DFT results

low-density non-crystalline InGaZnO$_4$ (mass density 4.75 g/cm³), O atom (bonded to 3 In and 1 Zn at 1.94 to 2.28 Å), undefected host, quenched structure no. 1; LAK on r2SCAN geometries (remark: such values missed their lab check; a learned potential made the glass); NQCC C_Q for ¹⁷O: 3.06 MHz
trimethylsilylated α-cristobalite SiO$_2$(101) (2.4 OSiMe3/nm², 2.4 OH/nm²), O atom (in CH2O2; bonded to C, and to Si of the surface; accepting an H bond from O) of reacted HCOOH (turned into C2H5O2 (with CH3 from the slab, on Si)), adsorbed at an areal density of 0.61/nm²; r2SCAN ΔSCF on r2SCAN+rVV10 geometries (remark: its lab check passed, but had no case like this; one of several forms of this termination; other products may be lower); O 1s binding energy (referenced to the vacuum level of the adsorbate-free surface, calibrated to one measured line): 537.01 eV; O 1s CLS relative to the substrate component: -0.26 eV; O 1s core-level shift excluding final-state screening, relative to the same line of the substrate: -0.04 eV; O 1s core-level shift from the substrate line (final-state part only): -0.22 eV